DFT results

[WC] BaGa2ZrO6 (P4/mmm): formation energy from the elements = -2.3 eV/atom
[PBE+D3(BJ)] LiIn (Fd-3m) (remark: doubtful: it includes the strain energy of another functional's geometry): formation energy from the elements = -0.3 eV/atom
[DFT (LDA)] Ag2CdIn2S5 (P3m1) (remark: doubtful: it includes the strain energy of another functional's geometry): formation energy from the elements = -0.3 eV/atom
[DFT-PBEsol] Mg3CdF8 (Amm2): formation energy from the elements = -3.2 eV/atom
[PET-OMAD-S (machine-learned potential)] Ta3Pb (Pm-3n): formation energy from the elements = 0.2 eV/atom
[PBE+U] Cu4SbCo3O8 (R-3m): formation energy from the elements = -1.2 eV/atom
[r²SCAN+SOC] Li2AgBi (F-43m): formation energy from the elements = -0.4 eV/atom
[DFT-PBEsol] Pb2TiSnO6 (Pmm2): formation energy from the elements = -1.9 eV/atom
[DFT (LDA)] HfMoTiO6 (P3m1): formation energy from the elements = -3.0 eV/atom
[vdW-DF-C09] H2CdO2 (P-3m1): formation energy from the elements = -1.2 eV/atom; vs experimental value: formation enthalpy = -560.7 kJ/mol, or -1.162 eV/atom (hexagonal, 298 K)
[PET-OMat-S (machine-learned potential)] CdMgHg2STe3 (Aem2): formation energy from the elements = -0.4 eV/atom
[DFT (r2SCAN)] L10 TiGa (remark: doubtful: it includes the strain energy of another functional's geometry): formation energy from the elements = -0.5 eV/atom
[PW91] CaF2 (calcium fluoride) (P4/mmm): formation energy from the elements = -3.7 eV/atom; vs experimental value: CaF2 (Fm-3m): formation enthalpy = -1219.6 kJ/mol
[DFT (LDA)] In4NP3 (Amm2): formation energy from the elements = -0.1 eV/atom
[DFT-PBE] Sc2InAlO6 (R3), R3 order with 46% unlike pairs: formation energy from the elements = -2.9 eV/atom
[DFT-PBE] Cs4RhAuC4 (P-3m1): formation energy from the elements = 0.0 eV/atom